We ran r2SCAN ΔSCF on a nitrogen dopant on an oxygen site neighboring a chlorine dopant on an oxygen site in alpha-Al$_{2}$O$_{3}$ (charge 0, atom: Cl with 4 Al at 2.10 to 2.28 Å, 1 N at 2.67 Å and 5 O at 2.69 to 2.73 Å, part of the defect) (remark: such values missed their lab check, which had only other elements) and found that its Cl 2p core-level binding energy shift relative to substitutional Cl on the O site in charge state +1 is -0.70 eV, its initial-state Cl 2p binding-energy shift with respect to the Cl_O defect with charge +1 is -0.67 eV and its final-state contribution to the Cl 2p core-level shift relative to Cl on the O site in charge state +1 is -0.03 eV.
When the chlorine interstitial neighboring substitutional carbon in diamond cubic Si (space group Fd$\bar{3}$m) (charge -1, atom: Cl with 1 Si at 2.04 Å and 1 C at 2.49 Å, part of the defect) is calculated with HSE06 ΔSCF on r2SCAN geometries (remark: such values missed their lab check, which had only other elements; one k-point can split like atoms by about 0.3 eV), the Cl 2p core-level binding energy shift relative to interstitial Cl in charge state +1 is -1.97 eV.